Calculated properties

BaB2Se4 [Cc], La on Ba's site, in the growth that favours it most by r2SCAN+rVV10 with HSE06 band edges (remark: further charges may be stable) -> formation energy ΔEf with the Fermi level at the center of the bandgap 1.46 eV
BaMgO2 [Cmcm] by r2SCAN with HSE06 band edges -> n-type doping limit below the CBM -0.23 eV
orthorhombic ZnV₂O₆ [No. 60], (010)-oriented surface, terminated by 2 O, with 4 O beneath by DFT-r2SCAN -> occupied surface-state energy referenced to the valence band top 0.22 eV, direction-averaged surface stress (tensile positive) -0.7 N/m
cubic SnV₄S₈ [No. 216], (100)-oriented surface, terminated by 2 S, with 2 S and 2 V beneath, from the bulk band edges by DFT-r2SCAN -> electron affinity 5.17 eV
CuₓAg₁₋ₓAlS₂ (x = 0.125) [No. 122], substitutionally disordered alloy by DFT-r2SCAN -> volume 20.9 Å^3/atom
Nb3Rh [Pm-3n], (100) surface, ending in Nb over Nb2Rh and, on the other side, ending in Nb2Rh over Nb by DFT-r2SCAN -> γ_avg 2.65 J/m^2, directionally averaged mean tensile surface stress f 3.2 N/m
rock-salt PdH, (100)-oriented surface, PdH-terminated, with PdH beneath by DFT-r2SCAN -> Δz of surface Pd (positive away from the slab center) -0.06 angstrom, Δz of surface H (positive away from the slab center) 0.04 angstrom
α-CuAlCl₄, Si atom occupying an Al lattice site (Si_Al), growth conditions giving the lowest defect formation energy by r2SCAN with HSE06 band edges -> formation energy at the VBM for charge state +1 0.01 eV, formation energy at the VBM for charge state -1 4.31 eV